- subsurface S interstitial in Ti5Si3(0001) (Si/Ti termination), 2.1 S atoms/nm², most stable site 2.15 to 4.3 Å deep: rev-vdW-DF2 lowest of the three vibrational frequencies of S (host atoms fixed) 368 1/cm, middle of the three vibrational frequencies of S (host atoms fixed) 369 1/cm, S local vibrational mode (LVM) frequency, highest of three, host frozen 372 1/cm